Computed values

At the PBEsol ΔSCF on r2SCAN+rVV10 geometries level, a C atom (in CHF2; bonded to H and 2 F, and to O of the surface) of reacted CF2 (turned into CHF2 (with H from the slab, on O)) on OH/4H-SiC(0001) (1 OH on every top-layer Si) (adsorbate coverage of 1.02 per nm²) (remark: not checked against measurements; an idealized termination; other products may be lower) shows a core-level C 1s binding-energy shift (relative to C bonded to 2 F in gaseous CF2) of -2.60 eV.
At the PBEsol ΔSCF on r2SCAN+rVV10 geometries level, a C atom (in CH2; bonded to 2 H, and to 2 Si of the surface) of reacted CH2 (inserted into a surface Si-Si bond) on Si(100)-(2×1):Cl with Cl–Si–Si–Cl dimers (adsorbate coverage of 0.85 per nm²) (remark: not checked against measurements; other products may be lower) shows a core-level C 1s binding-energy shift (relative to C bonded to 4 H in gaseous CH4) of -1.72 eV.
According to r2SCAN ΔSCF on r2SCAN+rVV10 geometries, a C atom (bonded to 2 H, C and Al; one of 3 alike) of intact adsorbed AlEt3 on clean MgO(100) slab (adsorbate coverage of 0.71 per nm²) (remark: not checked against measurements) has a core-level C 1s binding-energy shift (relative to C bonded to 2 H, C and Al in gaseous AlEt3) of -1.67 eV, an initial-state part of the C 1s shift (relative to C bonded to 2 H, C and Al in gaseous AlEt3) of -0.69 eV and a final-state (screening) part of the C 1s shift (relative to C bonded to 2 H, C and Al in gaseous AlEt3) of -0.98 eV.
At the r2SCAN ΔSCF on r2SCAN+rVV10 geometries level, a C atom (in C5H7CuO2; bonded to O and 2 C; one of 2 alike) of the adsorbed product of the step Cu(acac)2 → Cu(acac)* + acac* on adsorbate-free Ir (111) facet (adsorbate coverage of 0.98 per nm²) (remark: not checked against measurements; the product may have lower forms; a charge-transfer final state, so the main line may lie higher) shows a core-level C 1s binding-energy shift (relative to C bonded to 4 H in gaseous CH4, after adding the adsorbate-free surface's work function) of 0.77 eV and a final-state (screening) part of the C 1s shift (relative to C bonded to 4 H in gaseous CH4, after adding the adsorbate-free surface's work function) of -3.44 eV.
According to r2SCAN ΔSCF on r2SCAN+rVV10 geometries, a C atom (bonded to H and 2 C, and to Ru of the surface; C-C 1.44 to 1.48 Å, C-surface Ru 2.17 Å; one of 2 alike) of intact adsorbed Mo(C6H6)2 on adsorbate-free Ru (0001) facet (adsorbate coverage of 0.99 per nm²) (remark: not checked against measurements; partly dissociated, with a bond stretched by over 18%; at best metastable, as a reacted form is lower) has a core-level C 1s binding-energy shift (relative to C bonded to H, 2 C and Mo in gaseous Mo(C6H6)2, after adding the adsorbate-free surface's work function) of -1.08 eV, an initial-state part of the C 1s shift (relative to C bonded to H, 2 C and Mo in gaseous Mo(C6H6)2, after adding the adsorbate-free surface's work function) of 1.30 eV and a final-state (screening) part of the C 1s shift (relative to C bonded to H, 2 C and Mo in gaseous Mo(C6H6)2, after adding the adsorbate-free surface's work function) of -2.38 eV.
According to PBEsol ΔSCF on r2SCAN+rVV10 geometries, a C atom (in C6H18HfN3; bonded to 3 H and N; C-N 1.47 Å) of the adsorbed product of the step O-H* + Hf(NMe2)4 → O-Hf(NMe2)3* + HNMe2 on amorphous InGaZnO4 bearing 6.9 OH groups per square nanometer (adsorbate coverage of 0.86 per nm²) (remark: not checked against measurements; one small patch, and a learned potential made the glass; the surface is metastable, as it has a lower form; the product may have lower forms) has a core-level C 1s binding-energy shift (relative to C bonded to 3 H and N in gaseous Hf(NMe2)4, a mean over 8 such atoms) of -0.22 eV.
At the HSE06 ΔSCF on r2SCAN+rVV10 geometries level, a C atom (bonded to 3 H and C) of intact adsorbed MeCHO on NH2-, OH- and NH-terminated amorphous Si2N2O (1.7, 3.4 and 3.4 per nm², respectively) (adsorbate coverage of 0.85 per nm²) (remark: not checked against measurements; one small patch, and a learned potential made the glass; the surface is metastable, as it has a lower form; at best metastable, as a reacted form is lower) shows a core-level C 1s binding-energy shift (relative to C bonded to 3 H and C in gaseous MeCHO) of -1.28 eV.
At the r2SCAN ΔSCF on r2SCAN+rVV10 geometries level, a C atom (in C2H6Ga; bonded to 3 H and Ga; one of 2 alike) of the adsorbed product of the step N-H* + GaMe3 → N-GaMe2* + CH4 on TiN(111) with NH adsorbed at 100% of the lattice positions that the next N atoms would occupy (adsorbate coverage of 1.08 per nm²) (remark: not checked against measurements; an idealized termination; the product may have lower forms; the hole is probably overscreened in this small cell) shows a core-level C 1s binding-energy shift (relative to C bonded to 3 H and Ga in gaseous GaMe3, after adding the adsorbate-free surface's work function) of -2.67 eV and a final-state (screening) part of the C 1s shift (relative to C bonded to 3 H and Ga in gaseous GaMe3, after adding the adsorbate-free surface's work function) of -1.70 eV.